Calculated properties

When the (101) surface of AgZn2InS4 (I-42m) is calculated with RPBE, the E<sub>ads</sub>(O) from RPBE is 2.06 eV.
When the (011) facet of orthorhombic B5 C1 N4 (Pmma) is calculated with GGA-PBEsol, the surface energy per unit area is 2.9 J m-2.
When cubic I3 Sb1 Sr3 (I4<sub>1</sub>32) is calculated with r²SCAN, the average volume per atom is 43 Å^3/atom.
When the (001) facet of orthorhombic B3 C2 Li2 N1 (Cmcm) is calculated with r²SCAN, the surface energy per unit area is 0.8 J m-2.
We ran r²SCAN+rVV10 on triclinic Al7 Be1 Li3 Mg1 Sb4 Te8 (P1) and found that its average volume per atom is 29 Å^3/atom.
We ran r²SCAN+rVV10 on orthorhombic As2 K3 S22 Sm5 Sr16 (Immm) and found that its E<sub>f</sub> is -2.3 eV/atom.
When rhombohedral B1 Hf5 N3 (R3m) is calculated with r²SCAN, the calculated density is 13.02 g/cm3, the formation energy with respect to competing phases is 117 meV atom⁻¹, the cohesive energy per atom is 7.22 eV/atom and the electronic density of states at the Fermi level N(E<sub>F</sub>) is 0.45 per eV per atom.
When tetragonal Hg2 Os2 Zr3 (I4/mmm) is calculated with r²SCAN, the E<sub>f</sub> is -0.4 eV/atom.